NiSi₂Sr (No. 166) by r2SCAN -> DOS near EF (about ±0.2 eV) 0.298 states/eV per atom, ⟨vF⟩ 6.521 10⁵ m/s, Drude plasma energy ħω_p averaged over directions 4.497 eV, ωp (basal plane) 4.993 eV, ħω_p,c 3.286 eV, ρ × λ (directional average) 17.87 10⁻¹⁶ Ω m²
TaZn7 (Fm-3m) by optPBE-vdW -> DOS near EF (about ±0.2 eV) 0.320 states/eV per atom
CaInLiZr (No. 216) by MS2 -> DOS near EF (about ±0.2 eV) 0.772 states/eV per atom, ⟨vF⟩ 2.322 10⁵ m/s
OsTiTl₂ (No. 216) by vdW-DF-C09 -> DOS near EF (about ±0.2 eV) 0.812 states/eV per atom, ⟨vF⟩ 2.888 10⁵ m/s
Au₃BCa (No. 187) by OFR2 -> DOS near EF (about ±0.2 eV) 0.367 states/eV per atom
As₂HfSi₂Zr (No. 99), on the lattice of HfZrGe2As2 by r2SCAN (remark: doubtful) -> DOS near EF (about ±0.2 eV) 0.331 states/eV per atom
GeSbTe₃ (No. 160) by rVV10 -> DOS near EF (about ±0.2 eV) 0.630 states/eV per atom
CaLaSi₂ (No. 26) by PBEsol -> DOS near EF (about ±0.2 eV) 0.718 states/eV per atom, arithmetic mean of the Voigt and Reuss shear moduli 43.41 GPa, VRH Young's modulus 107.1 GPa, Hill-averaged Poisson ratio 0.234, polycrystalline longitudinal elastic wave velocity vl 5.528 km s⁻¹, shear sound speed (polycrystalline) 3.258 km s⁻¹
AlCo₃Pt₂ (No. 10) by TASK -> DOS near EF (about ±0.2 eV) 0.981 states/eV per atom, DOS spin polarization near EF -72.59 %, largest single-site spin moment (m_max) 1.926 Bohr magnetons
tungsten digermanide (WGe₂) (No. 70) by PBEsol -> DOS near EF (about ±0.2 eV) 0.460 states/eV per atom, Drude plasma energy ħω_p averaged over directions 3.999 eV, ρ × λ (directional average) 15.82 10⁻¹⁶ Ω m²
Ti6Si2P (P-62m), on the lattice of Ti6Ga2P by MS-PBEl -> DOS near EF (about ±0.2 eV) 0.436 states/eV per atom
CuRhTe₄ (No. 10), +1.6% uniaxial strain along [100], other dimensions held by HSEsol -> DOS near EF (about ±0.2 eV) 0.234 states/eV per atom
Ti2SSeTe2 (P3m1), -2.4% biaxial strain in the (0001) plane by r2SCAN+rVV10 -> DOS near EF (about ±0.2 eV) 0.418 states/eV per atom, E_strained − E_unstrained 10.82 meV atom⁻¹, mean in-plane stress σ∥ (positive = tensile) -3.069 GPa
Cu2Al (C2/m), on the lattice of Ag2Al by r2SCAN+SOC -> DOS near EF (about ±0.2 eV) 0.329 states/eV per atom
AlBaCd (No. 139) by r2SCAN+SOC -> DOS near EF (about ±0.2 eV) 0.611 states/eV per atom
Ca4Cu3AuGa2 (Cm), +2% biaxial strain in the (001) plane, other dimensions held by r2SCAN -> DOS near EF (about ±0.2 eV) 0.465 states/eV per atom, E_strained − E_unstrained 6.781 meV atom⁻¹, mean in-plane stress σ∥ (positive = tensile) 2.453 GPa
RhRu (No. 141) by PBEsol -> DOS near EF (about ±0.2 eV) 1.194 states/eV per atom, ⟨vF⟩ 5.058 10⁵ m/s, Drude plasma energy ħω_p averaged over directions 8.742 eV, ωp (basal plane) 9.003 eV, ħω_p,c 8.194 eV, ρ × λ (directional average) 4.025 10⁻¹⁶ Ω m²
CaCo₂GaSi (No. 107) by HSE06 -> DOS near EF (about ±0.2 eV) 0.300 states/eV per atom
Hf2SiP3 (P-4m2) by WC -> DOS near EF (about ±0.2 eV) 0.257 states/eV per atom
A15 AuTa₃ by SCAN -> DOS near EF (about ±0.2 eV) 1.365 states/eV per atom
RuSi2 (I4/mcm) by BLYP+SOC -> DOS near EF (about ±0.2 eV) 0.429 states/eV per atom
beta-magnesium silver antimonide, +0.75% biaxial strain in the (100) plane by PBEsol -> DOS near EF (about ±0.2 eV) 0.143 states/eV per atom, E_strained − E_unstrained 0.740 meV atom⁻¹, mean in-plane stress σ∥ (positive = tensile) 0.737 GPa
Cu3Au-type MnNi₃, +1% uniaxial strain along [110] by TPSS -> DOS near EF (about ±0.2 eV) 0.833 states/eV per atom, ⟨vF⟩ 3.043 10⁵ m/s, DOS spin polarization near EF 2.81 %, largest single-site spin moment (m_max) 3.344 Bohr magnetons [lab value: unstrained MnNi3 (Pm-3m): ordered moment = 3.18 μB (powder, for Mn, ordered, W = 0.905, neutron diffraction)]
Mo₃SSe₃Te₂ (No. 156) by r2SCAN+rVV10 -> DOS near EF (about ±0.2 eV) 0.307 states/eV per atom
MgAu4Sn (F-43m) by LDA -> DOS near EF (about ±0.2 eV) 0.350 states/eV per atom, arithmetic mean of the Voigt and Reuss shear moduli 32.51 GPa, VRH Young's modulus 90.28 GPa, elastic modulus C11 159.2 GPa, elastic modulus C12 123.0 GPa, elastic modulus C44 48.15 GPa
AgAuCaGe₂ (No. 119) by r2SCAN+rVV10 -> DOS near EF (about ±0.2 eV) 0.272 states/eV per atom
Ag₂GaTi₃ (No. 123) by LDA -> DOS near EF (about ±0.2 eV) 1.016 states/eV per atom
B2 CoAl (Pm-3m), +3.6% shear strain between [110] and [001] by vdW-DF-cx -> DOS near EF (about ±0.2 eV) 0.493 states/eV per atom, ⟨vF⟩ 3.043 10⁵ m/s, E_strained − E_unstrained 6.885 meV atom⁻¹, stress in shear 5.415 GPa
AlRh₂Ta (No. 139) by WC -> DOS near EF (about ±0.2 eV) 0.465 states/eV per atom, ⟨vF⟩ 3.625 10⁵ m/s
CuGaMgPd (No. 216) by PBEsol -> DOS near EF (about ±0.2 eV) 0.298 states/eV per atom, ⟨vF⟩ 10.90 10⁵ m/s, arithmetic mean of the Voigt and Reuss shear moduli 34.52 GPa, VRH Young's modulus 94.55 GPa, elastic modulus C11 136.6 GPa, elastic modulus C12 112.7 GPa
BiMo₃ (No. 223) by WC (remark: doubtful) -> DOS near EF (about ±0.2 eV) 0.814 states/eV per atom
NiRu₅ (No. 123) by r2SCAN-L -> DOS near EF (about ±0.2 eV) 1.275 states/eV per atom